Calculated properties

formula & symmetry & system & functional & remark & surface energy σ [J m-2] \\
\hline
Sb2Zn(001) surface & Pa-3 & 9.8 Å film & optB88-vdW & doubtful: it includes the strain energy of another functional's geometry & 0.5 \\